DFT results

Interstitial H (charge -1; 1.4 Å into the amorphous SiO2 from the interface; nearest its centre are H at 0.0 Å, Al at 1.6 Å and O at 2.3 Å) in a stack of amorphous Al2O3 on amorphous SiO2 was studied in PBEsol on HSE06 geometries (remark: atoms' shifts narrowly missed their lab check; one small model of the interface), where its initial-state Al 2p binding-energy shift caused by the defect (one atom 2.8 Å from the defect's centre) equals -0.33 eV, its initial-state O 1s binding-energy shift caused by the defect (one atom 3.1 Å from the defect's centre) equals -0.57 eV, its initial-state Al 2p binding-energy shift caused by the defect (one atom 3.2 Å from the defect's centre) equals -0.45 eV, its initial-state Si 2p binding-energy shift caused by the defect (one atom 3.2 Å from the defect's centre) equals -0.41 eV, its initial-state O 1s binding-energy shift caused by the defect (one atom 3.3 Å from the defect's centre) equals -0.34 eV and its initial-state Si 2p binding-energy shift caused by the defect (one atom 3.3 Å from the defect's centre) equals -0.36 eV. An O vacancy (charge 0; 1.1 Å into the amorphous Al2O3 from the interface at the Ga face (0001) of GaN; nearest its centre are Al at 1.7 Å, Ga at 1.8 Å and Al at 2.2 Å) in a stack of GaN(0001) with an overlayer of Al₂O₃ was studied in PBEsol on HSE06 geometries (remark: atoms' shifts narrowly missed their lab check; one small model of the interface; the glass has partly ordered), where its initial-state Al 2p binding-energy shift caused by the defect (one atom 1.7 Å from the defect's centre) equals 0.14 eV, its initial-state Ga 2p binding-energy shift caused by the defect (one atom 1.8 Å from the defect's centre) equals -0.09 eV, its initial-state Al 2p binding-energy shift caused by the defect (one atom 2.2 Å from the defect's centre) equals 0.09 eV, its initial-state O 1s binding-energy shift caused by the defect (one atom 2.6 Å from the defect's centre) equals 0.26 eV, its initial-state O 1s binding-energy shift caused by the defect (one atom 2.8 Å from the defect's centre) equals 0.20 eV and its initial-state O 1s binding-energy shift caused by the defect (mean over 2 atoms 2.9 Å from the defect's centre) equals 0.18 eV. Al on Mo's site (1.0 Å outside the electrode's outer plane; nearest its centre are Al at 0.0 Å, O at 1.8 Å and O at 1.9 Å) in a stack of amorphous Al₂O₃ sandwiched between Mo(110) electrodes with 6.2 additional O atoms/nm² was studied in PBEsol on r2SCAN geometries (remark: atoms' shifts narrowly missed their lab check; one small model of the interface; the stack has a lower, rebuilt form), where its initial-state Al 2p binding-energy shift caused by the defect (one atom 3.1 Å from the defect's centre) equals -0.04 eV, its initial-state Mo 3d binding-energy shift caused by the defect (one atom 3.2 Å from the defect's centre, the lower in value of 2 sorts there) equals -0.07 eV, its initial-state Mo 3d binding-energy shift caused by the defect (mean over 2 atoms 3.2 Å from the defect's centre, the higher in value of 2 sorts there) equals 0.01 eV, its initial-state O 1s binding-energy shift caused by the defect (one atom 3.3 Å from the defect's centre) equals -0.18 eV, its initial-state Mo 3d binding-energy shift caused by the defect (one atom 3.4 Å from the defect's centre) equals -0.08 eV and its initial-state Mo 3d binding-energy shift caused by the defect (mean over 2 atoms 3.5 Å from the defect's centre) equals -0.07 eV.